Nb2BiS6 [C2/m], -1% biaxial strain in the (001) plane
functional: DFT (PBEsol)
volume per atom: 22 Å³ per atom

SnPt₃Se₈ [C2/m, monoclinic]
functional: MACE-MPA-0 (machine-learned potential)
remark: doubtful: it includes the strain energy of another functional's geometry
heat of formation: -0.4 eV atom⁻¹

Co₆PdNi [Pmm2, orthorhombic]
functional: MGGAC
net magnetization: 1.5 μ_B/atom

Mo3WTe8 [Imm2]
functional: rev-vdW-DF2
wavenumber of the lowest-lying optical phonon at the Brillouin zone centre (negative if imaginary): 21.72 cm^-1

monoclinic niobium ditelluride [C2/m, monoclinic], ε = +2.25% along [010], all other strain components zero
functional: DFT (r2SCAN)
average nearest-neighbor distance ⟨dNN⟩: 2.756 Å
min. Nb–1NN distance: 2.678 Å
d_max from Nb to its first coordination shell: 2.937 Å

TiCo [Pm-3m, cubic], [111] axis strained uniaxially by -2.4%
functional: DFT (r2SCAN)
density of electronic states g(E) within roughly 0.2 eV on either side of the Fermi level: 0.591 states/eV per atom
average vF: 4.331 10⁵ m/s
spin polarization ratio near the Fermi energy: 68.58 %

Zr2ScFe2Cu [I4mm], +3.6% biaxial strain in the (110) plane
functional: PET-OMAD-S (machine-learned potential)
volume per atom: 16 Å³ per atom

TaCoSi [F-43m]
functional: DFT (r2SCAN)
absorption edge at α = 10 μm⁻¹: 2.080 eV
optical reflectance for 589 nm light: 49.56 %
refractive index at 589 nm: 5.710
optical extinction coefficient at a wavelength of 193 nm: 2.635